First-principles data

Formula, Space group, Case, Functional, Result
Ba₂TiS₄, "Pnma, orthorhombic", H in an interstitial position (Hᵢ), HSE06 hybrid DFT, (+/-) charge transition level above the VBM 2.01 eV; (+/-) charge transition level below the CBM 0.94 eV
Zn₃Te₂Se, "Cc, monoclinic", Se interstitial (Seᵢ), r2SCAN+rVV10 with HSE06 band edges, (2+/+) charge transition level above the VBM 0.21 eV; (2+/+) charge transition level below the CBM 2.02 eV; (+/0) charge transition level above the VBM 0.25 eV; (+/0) charge transition level below the CBM 1.97 eV; (0/-) charge transition level above the VBM 2.18 eV; (0/-) charge transition level below the CBM 0.04 eV
LiTaO₃, "Pnma, orthorhombic", H in an interstitial position (Hᵢ), r2SCAN with HSE06 band edges, (+/-) charge transition level above the VBM 3.74 eV; (+/-) charge transition level below the CBM 0.50 eV
Ti₄ON₃, "Pm-3m, cubic", "neutral vacancy on the N sublattice (VN), N-rich", r2SCAN meta-GGA, defect formation enthalpy ΔHf 2.98 eV
CuMnCrO₄(011) surface, "Imma, orthorhombic", terminated by a half layer of Mn over Cu, r2SCAN meta-GGA, "Mn surface-atom displacement along the outward normal, referenced to the slab center -0.05 angstrom"
GaRhO₃(10-14) surface, "R-3, rhombohedral", terminated by O over 2 O, r2SCAN meta-GGA, E_surf 1.84 J m-2
Ga₇Se₁₀, "R32, rhombohedral", "P at the Se position (PSe), 18f site at (0.03, 0.47, 0.39), most favorable growth conditions for the defect", r2SCAN+rVV10 with HSE06 band edges, defect formation energy at mid-gap 0.61 eV
Sr₂MgAs₂, "Cmc2₁, orthorhombic", "C at the As position (CAs), Wyckoff site 4a, (x, y, z) = (0, 0.17, 0.73), atomic chemical potentials minimizing the defect formation energy", r2SCAN+rVV10 with HSE06 band edges, defect formation energy at mid-gap 1.94 eV
2H-SiC, -, "H in an interstitial position (Hᵢ), at the allowed chemical potentials that minimize its formation energy", r2SCAN with HSE06 band edges, defect formation energy at mid-gap 3.00 eV
rhombohedral perovskite LaAlO₃, -, Ca at the La position neighboring a vacancy on the O sublattice (CaLa–VO), HSE06 hybrid DFT, spin magnetic moment in the +2 charge state 1 μB; spin magnetic moment in the +1 charge state 0 μB; spin magnetic moment in the 0 charge state 1 μB; spin magnetic moment in the -1 charge state 0 μB
Cd4OS3, Pmn21, "(110) surface, ending in CdO over Cd", r2SCAN meta-GGA, computed Eg(surface) 1.14 eV
Ba₃Si₄P₆(011) surface, "P2₁/m, monoclinic", terminated by 2 Ba over Si, r2SCAN meta-GGA, electron work function 3.42 eV